First-principles data

Within HSEsol, Pt8PdAl2 in P-1, #2 is found to have an electronic density of states near the Fermi level (within about 0.4 eV) of 0.505 states/eV per atom.
Within HSE06 hybrid DFT, a neutral cadmium interstitial (Cd_i) in Cs2CaCd2Te4 in C2/m, #12 (36-atom cell) is found to have a greatest distance moved by any host atom of 0.312 Å.
A (100) slab of Cu8Al (about 8 Å thick ({110} on the underlying cubic axes)) was studied in r2SCAN meta-GGA, where its work function φ equals 4.48 eV.
Within GGA-PBEsol, an osmium-on-iron substitution (OsFe) in CuAl2-type FeGe2 (1 in 8) is found to have an electronic density of states near the Fermi level (within about 0.4 eV) of 0.549 states/eV per atom, a spin polarisation in the vicinity of the Fermi level of -28.75 %, a net spin magnetic moment per cell of 8.171 Bohr magnetons and a max. atomic spin moment m_s of 1.355 Bohr magnetons.
Within GGA-PBEsol, a (100) film of V2WSi2 (about 10 Å thick (on the ordered crystal's own axes), with Nb for the outermost V) is found to have a work function φ of 4.31 eV.
The (100) surface of MgZn5O6 in C2/m (19.1 Å film) was studied in r2SCAN+D4, where its CBM depth below vacuum equals 3.47 eV.
A selenium-on-arsenic substitution (SeAs) (site 5 of 8) in InGa3Al4As8 in Cm, #8 (1 in 24) was studied in HSE06 hybrid DFT (remark: doubtful: it includes the strain energy of another functional's geometry), where its ΔE_sub equals 0.77 eV.
An aluminum-on-zinc substitution (AlZn) (next to 4 Au and 4 Zn) in ZrAuZn2 in F-43m, #216 (1 in 16) was studied in GGA-PBEsol, where its electronic density of states near the Fermi level (within about 0.4 eV) equals 0.356 states/eV per atom.
Within r2SCAN meta-GGA, a neutral aluminum antisite on the copper site (AlCu) in RuCu3Al8 in Pm-3m, #221 (24-atom cell) is found to have an average outward relaxation of the first-neighbor shell around the defect of 0.118 Å and a greatest distance moved by any host atom of 0.119 Å.
Pt5NiAl9 in P3m1 was studied in r2SCAN meta-GGA, where its electronic density of states near the Fermi level (within about 0.4 eV) equals 0.192 states/eV per atom.
Within r2SCAN meta-GGA, a neutral Na vacancy (site 2 of 2) in Na2CdPbO4 in P2/m (32-atom cell) is found to have an average outward relaxation of the first-neighbor shell around the defect of 0.071 Å and a greatest distance moved by any host atom of 0.088 Å.
Within MACE-MPA-0+D3(BJ) (machine-learned potential), SnPtS2Te2 in Pm, #6 is found to have a B_0 of 56 GPa.
Within r2SCAN meta-GGA, MnV3Cr3Ru in Pmmm, #47 (remark: doubtful: a missing or small moment may come from starting with too little spin, or none) is found to have an electronic density of states near the Fermi level (within about 0.4 eV) of 0.667 states/eV per atom, an isotropic shear modulus μ (Hill approximation) of 124.8 GPa and a VRH Young's modulus of 322.9 GPa.
Hf3Ti4C7 in R-3m, #166 was studied in r2SCAN meta-GGA, where its electronic density of states near the Fermi level (within about 0.4 eV) equals 0.143 states/eV per atom.
Within r2SCAN meta-GGA, a neutral palladium antisite on the tin site (PdSn) in a sheet of Pd5SnTe2 (32-atom cell) is found to have an electronic density of states near the Fermi level (within about 0.4 eV) of 0.535 states/eV per atom.
A neutral sulfur-site vacancy (VS) (site 2 of 7) in In2Sn3S7 in P2_1/m, #11 (48-atom cell, from the pure elements) was studied in HSE06 hybrid DFT, where its formation energy E_f equals 1.46 eV.
AlGaTe5 in I-4 was studied in r2SCAN+D3(BJ), where its volume equals 31.3 Å^3/atom.
The (010) surface of Fr2Zn2Te3 in C2/m (11.2 Å film) was studied in r2SCAN+D3(BJ) (remark: doubtful: the cell's symmetry or starting geometry may have kept it from a lower structure), where its CBM depth below vacuum equals 2.24 eV.
Cl substituting for Te in Zn4Se3Te in Pmm2 (1 in 4) was studied in SevenNet-l3i5+D3(BJ) (machine-learned potential), where its ΔE_sub equals -0.55 eV.
Within HSE06 hybrid DFT, an aluminum-on-germanium substitution (AlGe) in PtNi3GeSi3 in R3, #146 (1 in 4) is found to have a ΔE_sub of -1.73 eV.
The (0001) surface of Na3Bi in P-3c1 (14.4 Å film) was studied in r2SCAN meta-GGA, where its E_vac − E_VBM equals 2.87 eV.
Within SOGGA, RhCo4 in R-3m is found to have an electronic density of states near the Fermi level (within about 0.2 eV) of 1.263 states/eV per atom, a spin polarisation in the vicinity of the Fermi level of -51.43 % and a max. atomic spin moment m_s of 1.788 Bohr magnetons.
Within optPBE-vdW, LuHOSe in P2_1/m, #11 (remark: doubtful: it includes the strain energy of another functional's geometry) is found to have a ΔE_f of -1.98 eV atom⁻¹.
Ni substituting for Cu in SrYCuSeTe2 in Cmcm (1 in 6) was studied in RS-DDH, where its net spin magnetic moment per cell equals 1 Bohr magnetons and its max. atomic spin moment m_s equals 0.923 Bohr magnetons.